* Ag2 F5 H2 (Immm, no. 71), (010) facet, thickness t = 7.2 Å: r2SCAN+SOC work function Φ 7.2 eV